{"compound": "Ru(acac)2(CO)2 adsorbed on Ru(10-15) precovered with 10.6 B per nm²", "system": "1.69 nm² cell, acac: acetylacetonate", "method": "rev-vdW-DF2", "remark": "the surface itself rearranges; the search may have missed a lower arrangement of the layer", "nearest-neighbour C_ads–Ru_surf distance [Å]": 2.20, "nearest-neighbour O_ads–Ru_surf distance [Å]": 2.17, "r_max(C–C), adsorbate-internal bonds [Å]": 1.51, "largest Ru-O bond length inside the adsorbate [Å]": 2.14, "largest C-O bond length inside the adsorbate [Å]": 1.39, "largest Ru-C bond length inside the adsorbate [Å]": 1.87}